formula, symmetry, system, theory, remark, specific surface energy [J/m2]
Be2MgTe3, Cmc21, (100) facet, r2SCAN+rVV10, -, 0.4
AuZn16Zr2, R3m, (01-12) facet, r2SCAN, -, 1.3
La3Pd4P4, Immm, (107) surface, r2SCAN, -, 1.0
Ho3NPb, Pm-3m, (110) facet, r2SCAN, -, 1.1
CdCu2Se2SiTe2, Fmm2, (100) facet, r2SCAN+rVV10, -, 0.6
CsPt, P63/mmc, (21-30) facet, r2SCAN, -, 0.3
Y4Se5S, C2/m, (201) surface, r2SCAN+rVV10, -, 0.6
Pd5Sr, P6/mmm, (21-31) facet, LDA, -, 1.7
Co4Pd5, I4/mmm, (211) surface, r2SCAN, -, 1.9
LaB2C2, P4/mbm, (201) surface, r2SCAN, -, 1.5
Ag2BaMnO8V2, P-3, (11-24) facet, r2SCAN+U, -, 0.7
Ag2MgGeS4, I-4, (001) surface, r2SCAN, -, 0.6
AlSb3Zr5, P63/mcm, (0001) facet, r2SCAN, -, 1.5
Al10CeFe2, Cmcm, (001) facet, r2SCAN, -, 1.3
Ga4NaPt2, Pnma, (011) facet, r2SCAN, -, 0.9
B16IrW15, C2, (113) facet, r2SCAN, -, 2.2
Pb7CdZr4Ti4O24, Fmm2, (110) surface, r2SCAN, -, 0.9
Ir2Mn, Cm, (101) facet, r2SCAN, -, 2.4
Fe4Ge2Lu, Pnnm, (110) facet, r2SCAN, -, 1.6
HfNZr4, C2/c, (11-3) facet, r2SCAN, -, 2.0
Fe5Ga2Si, I4/mmm, (101) facet, r2SCAN, -, 1.8
cubic perovskite CaHfO3, Pm-3m, (100) surface, r2SCAN+rVV10, -, 0.9
Pt2CuIn, P4/mmm, (212) surface, r2SCAN, -, 1.5
2H-AgGaO2, P63/mmc, (10-10) surface, r2SCAN+U+rVV10, -, 1.1
AlTa3, Cmcm, (221) facet, r2SCAN+rVV10, -, 2.8
Nd2O4Pt, I4/mmm, (001) facet, r2SCAN, perhaps lowered by a distortion, 1.2
As2HfTi2Zr, I4mm, (001) facet, r2SCAN, -, 2.0
trechmannite (AgAsS2), -, (0001) facet, r2SCAN+rVV10, -, 0.4
AlCo14, P42/mnm, (100) facet, r2SCAN, -, 2.4
InMgSc3, Cmcm, (010) facet, r2SCAN+rVV10, -, 1.3
chalcopyrite CdP2Sn, I-42d, (213) facet, r2SCAN, may be polar, 0.8
calcium ferrite-type O4Sc2Sr, -, (100) facet, r2SCAN, -, 1.4